Calculated properties

MoN (P63/mmc), -0.5% biaxial strain in the (11-20) plane by DFT-PBEsol -> electronic density of states near the Fermi level (within about 0.2 eV) 0.376 states/eV per atom, E(ε) − E(0) 1.230 meV/atom, mean in-plane stress (negative in compression) -4.077 GPa
Pu2SOCl2 (P-4m2) by DFT-PBEsol -> volume 20.5 Å³/atom